{"compound": "HgCdC4N4Se2S2", "space_group": "C2", "method": "r²SCAN", "mean electron mass [m_e]": 1.27}
{"compound": "B2 rhodium aluminide", "space_group": "Pm-3m", "system": "+1% isotropic strain within the (111) plane", "method": "r²SCAN", "remark": "without LO-TO splitting", "top optical phonon [cm-1]": 298}